We ran r2SCAN meta-GGA on Ce on Ti's site in cubic SrTiO3 [Pm-3m] and found that its QTAIM charge of the Ce atom with the defect in the 0 charge state is 2.30 e.